{"compound": "the reaction SiCl(CH3)3* → SiCl(CH3)2* + CH3* on Ru(0001)", "method": "harmonic transition-state theory on rev-vdW-DF2", "remark": "this method missed its lab check on barriers; only an estimate, as no saddle converged; further bonds break past the saddle", "log₁₀ of the forward rate constant k_f (s⁻¹) at 200 °C": 2.1, "log₁₀ of the forward rate constant k_f (s⁻¹) at 300 °C": 3.6, "log₁₀ of the forward rate constant k_f (s⁻¹) at 400 °C": 4.7, "log10 of the site-normalized backward rate constant in s⁻¹ at unit coverages, 300 °C": -5.5, "log10 of the reactive uptake coefficient per gas-surface collision at T = 300 °C": -6.5}
{"compound": "the reaction BF3* → BF2* + F* on Mo(111)", "method": "harmonic transition-state theory on optB88-vdW//rev-vdW-DF2", "remark": "the same calculation in rev-vdW-DF2 missed its lab check on barriers", "log₁₀ of the forward rate constant k_f (s⁻¹) at 200 °C": 10.0, "log₁₀ of the forward rate constant k_f (s⁻¹) at 300 °C": 10.6, "log₁₀ of the forward rate constant k_f (s⁻¹) at 400 °C": 11.0, "log10 of the site-normalized backward rate constant in s⁻¹ at unit coverages, 300 °C": 10.9, "log10 of the reactive uptake coefficient per gas-surface collision at T = 300 °C": 0.0}
{"compound": "reaction Al(N(CH3)2)(iPr-amd)* → Al(iPr-amd)* + N(CH3)2* on Al/Co-terminated CoAl(110)", "system": "iPr-amd: N,N'-diisopropylacetamidinate", "method": "harmonic transition-state theory on optB88-vdW//rev-vdW-DF2", "remark": "the same calculation in rev-vdW-DF2 missed its lab check on barriers", "log₁₀ of the forward rate constant k_f (s⁻¹) at 200 °C": 4.9, "log₁₀ of the forward rate constant k_f (s⁻¹) at 300 °C": 6.3, "log₁₀ of the forward rate constant k_f (s⁻¹) at 400 °C": 7.2, "log10 of the site-normalized backward rate constant in s⁻¹ at unit coverages, 300 °C": 7.1}
{"compound": "reaction Rh(C2H4)2(Cp)* → Rh(cyclo[CCHCHCHCH])(C2H4)2* + H* on Rh(111) precovered with 1.3 (Cp) per nm²", "system": "1.57 nm² cell", "method": "harmonic transition-state theory on rev-vdW-DF2", "remark": "this method missed its lab check on clean surfaces' barriers; may be too fast, as any rise to the separated fragments isn't counted", "log₁₀ of the forward rate constant k_f (s⁻¹) at 200 °C": 8.8, "log₁₀ of the forward rate constant k_f (s⁻¹) at 300 °C": 9.5, "log₁₀ of the forward rate constant k_f (s⁻¹) at 400 °C": 10.1}
{"compound": "F loss from SiFI* to give SiI* and F* on the Si-terminated (10-11) facet of hexagonal-phase MoSi2", "method": "harmonic transition-state theory on RPBE//rev-vdW-DF2", "remark": "the surface itself rearranges", "log₁₀ of the forward rate constant k_f (s⁻¹) at 200 °C": 8.0, "log₁₀ of the forward rate constant k_f (s⁻¹) at 300 °C": 8.8, "log₁₀ of the forward rate constant k_f (s⁻¹) at 400 °C": 9.3}
{"compound": "elementary step *AlH3Cl + *IrCl2 → *AlH2Cl + *IrHCl2 on the Ir(111) surface", "method": "harmonic transition-state theory on optB88-vdW//rev-vdW-DF2", "remark": "the same calculation in rev-vdW-DF2 missed its lab check on barriers; a bond is so stretched that an adsorbate may be little more than its pieces; the barrier may be far too high, as the path may not begin at the reactant's lowest pose; only an estimate, as no saddle converged", "log10 of the forward rate coefficient in s⁻¹ per surface site at 200 °C, for unit coverages of the reactants": 7.5, "log10 of the forward rate coefficient in s⁻¹ per surface site at 300 °C, for unit coverages of the reactants": 8.3, "log10 of the forward rate coefficient in s⁻¹ per surface site at 400 °C, for unit coverages of the reactants": 8.9, "log10 of the site-normalized backward rate constant in s⁻¹ at unit coverages, 300 °C": 8.2}
{"compound": "elementary step SiHCl* + * → SiCl* + H* on W(110)", "method": "harmonic transition-state theory on optB88-vdW//rev-vdW-DF2", "remark": "the same calculation in rev-vdW-DF2 missed its lab check on barriers", "log₁₀ of the forward rate constant k_f (s⁻¹) at 200 °C": 13.0, "log₁₀ of the forward rate constant k_f (s⁻¹) at 300 °C": 13.0, "log₁₀ of the forward rate constant k_f (s⁻¹) at 400 °C": 13.0, "log10 of the site-normalized backward rate constant in s⁻¹ at unit coverages, 300 °C": 9.0}
{"compound": "formation of Ta(NH)Br2* and HBr* from Ta(NH)Br3* and H* on the nitrogen-terminated (10-11) facet of ε-TaN", "method": "harmonic transition-state theory on rev-vdW-DF2", "remark": "this method missed its lab check on barriers; the path may rise further; only an estimate, as no saddle converged", "log10 of the forward rate coefficient in s⁻¹ per surface site at 200 °C, for unit coverages of the reactants": -32.9, "log10 of the forward rate coefficient in s⁻¹ per surface site at 300 °C, for unit coverages of the reactants": -24.4, "log10 of the forward rate coefficient in s⁻¹ per surface site at 400 °C, for unit coverages of the reactants": -18.3, "log10 of the site-normalized backward rate constant in s⁻¹ at unit coverages, 300 °C": -10.8}
{"compound": "*CH3CHC(O)CHCHCHCH + *O → *CH2CHC(O)CHCHCHCH + *OH on Ni(111)", "method": "harmonic transition-state theory on RPBE//rev-vdW-DF2", "remark": "close to its periodic image, so may depend on the cell's size", "log10 of the forward rate coefficient in s⁻¹ per surface site at 200 °C, for unit coverages of the reactants": 1.8, "log10 of the forward rate coefficient in s⁻¹ per surface site at 300 °C, for unit coverages of the reactants": 3.7, "log10 of the forward rate coefficient in s⁻¹ per surface site at 400 °C, for unit coverages of the reactants": 5.1, "log10 of the site-normalized backward rate constant in s⁻¹ at unit coverages, 300 °C": 5.2}